Compound, Space group, System, Functional, Remark, Result
1T-ZrS2, -, Ni-for-Zr substitution (Ni_Zr), r²SCAN+rVV10 with HSE06 band edges, further charges may be stable, charge-state transition level (0/-1) referenced to the VBM 0.79 eV; charge-state transition level (0/-1) under the CBM 0.89 eV; charge-state transition level (-1/-2) referenced to the VBM 1.08 eV; charge-state transition level (-1/-2) under the CBM 0.59 eV
beta-Si3N4, P63/m, interstitial Cr, HSE06, further charges may be stable, charge-state transition level (+2/+1) referenced to the VBM 1.87 eV; charge-state transition level (+2/+1) under the CBM 3.90 eV; charge-state transition level (+1/-1) referenced to the VBM 5.21 eV; charge-state transition level (+1/-1) under the CBM 0.56 eV; charge-state transition level (-1/-3) referenced to the VBM 5.31 eV; charge-state transition level (-1/-3) under the CBM 0.46 eV
Ti2RbBr9, "P2/c, #13", Sr-for-Rb substitution (Sr_Rb), HSE06, further charges may be stable, charge-state transition level (+1/0) referenced to the VBM 1.73 eV; charge-state transition level (+1/0) under the CBM 0.96 eV
monoclinic Ga2O3, -, Li-S pair (Li_Ga–S_O), HSE06, Li_Ga–S_O(+6) may not be converged; Li_Ga–S_O(+4) has rearranged away from the named sites, charge-state transition level (+6/+4) referenced to the VBM 0.48 eV; charge-state transition level (+6/+4) under the CBM 3.71 eV
WMoO6, Amm2, Ni on W's site, HSE06, -, charge-state transition level (-1/-4) referenced to the VBM 1.66 eV; charge-state transition level (-1/-4) under the CBM 1.07 eV
GaPoBr, "P21/c, #14", Ga-site vacancy (V_Ga), HSE06, -, charge-state transition level (+3/+1) referenced to the VBM 0.10 eV; charge-state transition level (+3/+1) under the CBM 2.09 eV; charge-state transition level (+1/0) referenced to the VBM 1.02 eV; charge-state transition level (+1/0) under the CBM 1.18 eV; charge-state transition level (0/-1) referenced to the VBM 1.05 eV; charge-state transition level (0/-1) under the CBM 1.15 eV
MoY6O12, "R-3, #148", Y-site vacancy (V_Y), r²SCAN with HSE06 band edges, further charges may be stable, charge-state transition level (+1/-2) referenced to the VBM 1.58 eV; charge-state transition level (+1/-2) under the CBM 2.07 eV; charge-state transition level (-2/-3) referenced to the VBM 1.69 eV; charge-state transition level (-2/-3) under the CBM 1.95 eV
TiBa2S4, "Pnma, #62", "F-for-S substitution (F_S), Wyck. 4c, x/a = 0.19, y/b = 0.25, z/c = 0.4", r²SCAN+rVV10 with HSE06 band edges, further charges may be stable, charge-state transition level (+1/0) referenced to the VBM 2.40 eV; charge-state transition level (+1/0) under the CBM 0.56 eV
BN, "F-43m, #216", Li interstitial (Li_i), r²SCAN with HSE06 band edges, -, charge-state transition level (+1/0) referenced to the VBM 5.69 eV; charge-state transition level (+1/0) under the CBM 0.11 eV
As2Se3, "C2/m, #12", "O-for-Se substitution (O_Se), 4i site at (0.27, 0, 0.33)", r²SCAN+rVV10 with HSE06 band edges, -, charge-state transition level (0/-2) referenced to the VBM 0.70 eV; charge-state transition level (0/-2) under the CBM 0.36 eV
B4 ZnO, -, Cu-H pair (Cu_Zn–H_i), PBE0, -, charge-state transition level (+1/0) referenced to the VBM 2.07 eV
IrF3, "R-3c, #167", S-for-F substitution (S_F), r²SCAN with HSE06 band edges, -, charge-state transition level (+1/0) referenced to the VBM 0.74 eV; charge-state transition level (+1/0) under the CBM 2.49 eV; charge-state transition level (0/-1) referenced to the VBM 2.53 eV; charge-state transition level (0/-1) under the CBM 0.70 eV
zinc-blende ZnS, "F-43m, #216", Cl-Cl pair (Cl_S–Cl_S), HSE06, the host may rearrange around Cl_S–Cl_S(0), charge-state transition level (+2/0) referenced to the VBM 2.68 eV; charge-state transition level (+2/0) under the CBM 0.70 eV
In2Te2Se, "Cc, #9", "Te-site vacancy (V_Te), position 4a, x/a = 0.15, y/b = 0.28, z/c = 0.9", r²SCAN+rVV10 with HSE06 band edges, further charges may be stable, charge-state transition level (+2/0) referenced to the VBM 0.34 eV; charge-state transition level (+2/0) under the CBM 1.35 eV; charge-state transition level (0/-1) referenced to the VBM 1.14 eV; charge-state transition level (0/-1) under the CBM 0.54 eV; charge-state transition level (-1/-2) referenced to the VBM 1.16 eV; charge-state transition level (-1/-2) under the CBM 0.52 eV
red ZnP2, -, "P-site vacancy (V_P), 8b position, fractional coordinates 0.01, 0.02, 0.37", r²SCAN with HSE06 band edges, -, charge-state transition level (+1/0) referenced to the VBM 0.76 eV; charge-state transition level (+1/0) under the CBM 1.38 eV; charge-state transition level (0/-1) referenced to the VBM 1.37 eV; charge-state transition level (0/-1) under the CBM 0.78 eV
kesterite ZnAg2GeS4, -, Li-for-Zn substitution (Li_Zn), r²SCAN with HSE06 band edges, -, charge-state transition level (0/-1) referenced to the VBM 0.09 eV; charge-state transition level (0/-1) under the CBM 2.07 eV
rhombohedral GeTe, -, Ta-for-Ge substitution (Ta_Ge), r²SCAN+rVV10 with HSE06 band edges, -, charge-state transition level (+3/+2) referenced to the VBM 0.16 eV; charge-state transition level (+3/+2) under the CBM 0.56 eV; charge-state transition level (+2/+1) referenced to the VBM 0.26 eV; charge-state transition level (+2/+1) under the CBM 0.47 eV; charge-state transition level (+1/0) referenced to the VBM 0.44 eV; charge-state transition level (+1/0) under the CBM 0.29 eV
BeZnTe2, "Pmn21, #31", "antisite Zn on the Te sublattice (Zn_Te), position 2a, x/a = 0, y/b = 0.86, z/c = 0.23", HSE06, -, charge-state transition level (-1/-2) referenced to the VBM 1.85 eV; charge-state transition level (-1/-2) under the CBM 0.78 eV
MgPd2PtO6, Cmmm, "O vacancy, site 8p at 0.21 0.37 0", r²SCAN with HSE06 band edges, -, charge-state transition level (0/-1) referenced to the VBM 0.16 eV; charge-state transition level (0/-1) under the CBM 0.33 eV
SnHf3O8, "P2, #3", interstitial O (O_i), HSE06, further charges may be stable, charge-state transition level (+3/+2) referenced to the VBM 0.41 eV; charge-state transition level (+3/+2) under the CBM 5.10 eV; charge-state transition level (+2/0) referenced to the VBM 0.81 eV; charge-state transition level (+2/0) under the CBM 4.70 eV; charge-state transition level (0/-2) referenced to the VBM 2.74 eV; charge-state transition level (0/-2) under the CBM 2.76 eV
zinc-blende InP, "F-43m, #216", P-S pair (P_In–S_P), r²SCAN, at or just beyond a band edge in HSE06, charge-state transition level (+2/+1) referenced to the VBM -0.12 eV
ZrY2CaO6, "R3, #146", antisite Y on the Ca sublattice (Y_Ca), DD-RSH-CAM, -, charge-state transition level (+1/0) referenced to the VBM 6.85 eV; charge-state transition level (+1/0) under the CBM 0.73 eV
BiZnSr2P, "P21/m, #11", P-site vacancy (V_P), HSE06, further charges may be stable, charge-state transition level (+1/0) referenced to the VBM 0.84 eV; charge-state transition level (+1/0) under the CBM 0.00 eV
monoclinic HfO2, P21/c, N on O's site next to interstitial Cu, HSE06, the host may rearrange around N_O–Cu_i(+6); N_O–Cu_i(+6) may not be converged; N_O–Cu_i(+5) may not be converged, charge-state transition level (+6/+5) referenced to the VBM 0.79 eV; charge-state transition level (+6/+5) under the CBM 4.90 eV
tetragonal VLaO4, -, interstitial vanadium, HSE06, -, charge-state transition level (+4/+3) referenced to the VBM 1.62 eV; charge-state transition level (+4/+3) under the CBM 2.97 eV; charge-state transition level (+3/+2) referenced to the VBM 1.79 eV; charge-state transition level (+3/+2) under the CBM 2.80 eV
YGaS3, Ama2, Ni on Ga's site, r²SCAN+rVV10 with HSE06 band edges, -, charge-state transition level (+1/0) referenced to the VBM 0.36 eV; charge-state transition level (+1/0) under the CBM 2.49 eV; charge-state transition level (0/-1) referenced to the VBM 1.14 eV; charge-state transition level (0/-1) under the CBM 1.71 eV; charge-state transition level (-1/-2) referenced to the VBM 2.60 eV; charge-state transition level (-1/-2) under the CBM 0.24 eV
Na2Te2O5, "C2/c, #15", interstitial O (O_i), HSE06, further charges may be stable, charge-state transition level (0/-2) referenced to the VBM 2.58 eV; charge-state transition level (0/-2) under the CBM 1.51 eV
MoSc6O12, "R-3, #148", antisite Mo on the Sc sublattice (Mo_Sc), DD-RSH-CAM, further charges may be stable, charge-state transition level (+3/+2) referenced to the VBM 3.16 eV; charge-state transition level (+3/+2) under the CBM 1.49 eV; charge-state transition level (+2/+1) referenced to the VBM 3.47 eV; charge-state transition level (+2/+1) under the CBM 1.18 eV
BeMgSi2P4, "I-4, #82", Tb-for-Mg substitution (Tb_Mg), HSE06, 4f levels left out, charge-state transition level (+1/0) referenced to the VBM 1.93 eV; charge-state transition level (+1/0) under the CBM 0.05 eV
Sr2ZnS3, Pnma, Zn vacancy, r²SCAN with HSE06 band edges, -, charge-state transition level (+2/0) referenced to the VBM 0.62 eV; charge-state transition level (+2/0) under the CBM 2.76 eV; charge-state transition level (0/-1) referenced to the VBM 1.16 eV; charge-state transition level (0/-1) under the CBM 2.22 eV; charge-state transition level (-1/-2) referenced to the VBM 1.18 eV; charge-state transition level (-1/-2) under the CBM 2.20 eV
spinel MgEr2Se4, -, Br-for-Se substitution (Br_Se), HSE06, 4f levels left out, charge-state transition level (+1/0) referenced to the VBM 2.15 eV; charge-state transition level (+1/0) under the CBM 0.03 eV
HfZrO4, Pc, "Ga on Hf's site next to Sr on Hf's site, an ordered alloy", r²SCAN, the host may rearrange around Ga_Hf–Sr_Hf(-1), charge-state transition level (-1/-3) referenced to the VBM 0.98 eV